DFT results

Q: What does r²SCAN+rVV10 give for YInCl4 (C2/c)?
A: The magnetization M is 0.0 μB per atom.

Task: estimate the r²SCAN+rVV10 result for SrAgSeF (P4/nmm, No. 129).
Answer: magnetization M 0.0 μB per atom

Q: What does r2SCAN give for L12 Cu$_{3}$Al (Pm$\bar{3}$m, No. 221)?
A: The magnetization M is 0.0 μB per atom.

Task: estimate the r²SCAN+rVV10 result for TlYbF$_{3}$ (Pm$\bar{3}$m, No. 221) (remark: the magnetic order is undecided).
Answer: magnetization M 0.1 μB per atom

Task: estimate the r2SCAN result for MnNi3Al2 (P-3m1).
Answer: magnetization M 0.0 μB per atom

Task: estimate the r²SCAN+rVV10 result for RbVF6 (F-43m).
Answer: magnetization M 0.0 μB per atom

Task: estimate the PBE result for HfCuGa (P$\bar{6}$m2, No. 187).
Answer: magnetization M 0.0 μB per atom

Task: estimate the r²SCAN+rVV10 result for LiScS2 (R-3m).
Answer: magnetization M 0.0 μB per atom

Q: What does r²SCAN+U give for MnTiO$_{4}$ (P2/c, No. 13)?
A: The magnetization M is 0.0 μB per atom.

Q: What does r²SCAN+rVV10 give for BiScCl$_{6}$ (P$\bar{6}$, No. 174)?
A: The magnetization M is 0.0 μB per atom.

Task: estimate the PBE result for EuRuAl2 (Cmcm).
Answer: magnetization M 0.0 μB per atom

Task: estimate the r²SCAN+U result for Li5MnO6 (C2/m).
Answer: magnetization M 0.5 μB per atom

Q: What does r2SCAN give for rubidium aluminum tungstate (RbAlW$_{2}$O$_{8}$) (P$\bar{3}$m1, No. 164)?
A: The magnetization M is 0.0 μB per atom.

Q: What does r2SCAN give for LuOs2Ge2 (I4/mmm)?
A: The magnetization M is 0.0 μB per atom.

Q: What does HSEsol give for CsLuSn$_{2}$Se$_{6}$ (P1, No. 1)?
A: The magnetization M is 0.0 μB per atom.

Task: estimate the r2SCAN result for MnCo$_{4}$Ga (P3m1, No. 156).
Answer: magnetization M 1.7 μB per atom

Q: What does r2SCAN give for lead aluminate (PbAl$_{2}$O$_{4}$) (Ama2, No. 40)?
A: The magnetization M is 0.0 μB per atom.

Task: estimate the r2SCAN result for Fe$_{6}$RhP (I4/mmm, No. 139).
Answer: magnetization M 2.2 μB per atom

Task: estimate the r²SCAN+rVV10 result for the rubidium thorium bromide Rb2ThBr6 (#87).
Answer: magnetization M 0.0 μB per atom

Task: estimate the PBE result for Ba$_{2}$HoAuO$_{6}$ (Fm$\bar{3}$m, No. 225) (remark: 4f moments left out).
Answer: magnetization M 0.0 μB per atom

Task: estimate the r²SCAN+U result for Na$_{4}$Ti$_{2}$Ta$_{2}$O$_{11}$ (R$\bar{3}$m, No. 166).
Answer: magnetization M 0.0 μB per atom

Task: estimate the r2SCAN result for Nb$_{5}$Ir$_{13}$Pd$_{2}$ (P4/mmm, No. 123).
Answer: magnetization M 0.0 μB per atom

Task: estimate the PBE result for Y$_{3}$Co (Pnma, No. 62).
Answer: magnetization M 0.0 μB per atom

Q: What does PBE give for Th2N2Te (P-3m1)?
A: The magnetization M is 0.0 μB per atom.

Q: What does PBE give for ScNiAl (Pnma, No. 62)?
A: The magnetization M is 0.0 μB per atom.

Q: What does HSE06 give for LiLuO2 (C2/c)?
A: The magnetization M is 0.0 μB per atom.

Q: What does r²SCAN+rVV10 give for K$_{5}$AuP$_{2}$ (P6$_{3}$/mmc, No. 194)?
A: The magnetization M is 0.0 μB per atom.

Task: estimate the r2SCAN result for Cs$_{2}$SiTe$_{3}$O$_{12}$ (R$\bar{3}$m, No. 166).
Answer: magnetization M 0.0 μB per atom

Q: What does PBEsol give for YCI (C2/m, No. 12)?
A: The magnetization M is 0.0 μB per atom.

Task: estimate the r2SCAN result for Co$_{8}$Al (R$\bar{3}$, No. 148).
Answer: magnetization M 1.6 μB per atom

Q: What does r²SCAN+rVV10 give for TlInS2-III (P63/mmc)?
A: The magnetization M is 0.0 μB per atom.

Q: What does r2SCAN give for Rh$_{5}$B$_{4}$ (P6$_{3}$/mmc, No. 194)?
A: The magnetization M is 0.0 μB per atom.